DFT results

| Formula | Space group | System | Theory | Average volume per atom [Å^3/atom] |
|---|---|---|---|---|
| MnFe2Al | I4/mmm | under 12 GPa | PET-OMat-S (machine-learned potential) | 11 |
| ScBiAl2O6 | R3 | uniaxially strained by -1.6% along [1-100] | DFT (PBE) | 11 |
| Fe3Co3Pb2C2 | Pmmm | biaxial ε_∥ = +1%, (100) plane | SevenNet-0 (machine-learned potential) | 12 |
| Ca2Mg4SbBi3 | Cm | - | DFT (PBE) | 30 |
| Na4SSe | P4/mmm | -1% biaxial strain in the (001) plane | PET-MAD-S 1.6 (machine-learned potential) | 24 |
| SnGeO4 | Cmmm | uniaxially strained by +1.5% along [001] | PET-MAD-S 1.6 (machine-learned potential) | 11 |
| Ta3Ge4Si2 | C2 | - | DFT (r2SCAN) | 15 |
| RbLiTa2O6 | Amm2 | biaxial ε_∥ = -3%, (001) plane | PET-MAD-S 1.6 (machine-learned potential) | 12 |
| LaAlSi | I4_1md | - | PBEsol+D3(BJ) | 22 |
| Cr4GaAlC2 | P-6m2 | - | DFT (PBEsol) | 11 |
| Pt4SiGe3 | Pm | - | DFT (r2SCAN) | 16 |
| ScGe2SbTe5 | P3m1 | - | rev-vdW-DF2 | 29 |
| As3Ga3N4Sb2 | P3m1 | - | r2SCAN+rVV10 | 17 |
| Sr2ZrHfO6 | Fm-3m | - | DFT (r2SCAN) | 14 |
| NaNiTi2O6 | C222 | - | PBE+U | 18 |
| MgAg5P | P4/mmm | - | PET-OMat-S (machine-learned potential) | 18 |